| Formula | Symmetry | Functional | Enthalpy of formation [eV/atom] |
|---|---|---|---|
| ZnCdHgAsI3 | Pm | PBEsol | -0.47 |